First-principles data

Within PBEsol, Ge substituting for Si in PuSi [Pnma] (25% Ge) (remark: doubtful) is found to have a lattice parameter along the a axis of 7.957 Å, a lattice constant b of 3.836 Å, a length of lattice vector c of 5.584 Å, an average bond length at the dopant site (2 nearest neighbors) of 2.477 Å and a ΔV_atom/V_atom of 1.838 %.

Al2MnWO8 [Cmmm] was studied in PBEsol, where its effective mass of electrons equals 0.96 m0.

Within PBEsol, PuCl3(0001) surface [P6_3/m] (slab thickness = 8.3 Å) is found to have a magnetic moment per atom of 1.25 Bohr magnetons per atom.

Within HSEsol, La2Ir4RhGe3 [C222] is found to have an electronic density of states near the Fermi level (within about 0.4 eV) of 0.407 states/eV per atom.

IrAl3(100) surface [P4_2/mnm] (slab thickness = 16.3 Å) was studied in r2SCAN+D3(BJ), where its electronic density of states near the Fermi level (within about 0.2 eV) equals 0.335 states/eV per atom.

Within r2SCAN, the neutral V(N) defect in Zr5C3N2 [R-3m] (40 atoms per supercell) is found to have a mean outward displacement of first-shell atoms from the defect site of 0.051 Å and a largest host-atom relaxation distance of 0.055 Å.

CuIrS2(100) surface [C2/m] (slab thickness = 11.7 Å) was studied in LDA (remark: doubtful: it includes the strain energy of another functional's geometry), where its specific surface energy equals 1.08 J/m².

The (001) surface of Ba2ScO4 [I4/mmm] (13.2 Å film) was studied in AM05 (remark: doubtful), where its workfunction equals 3.57 eV.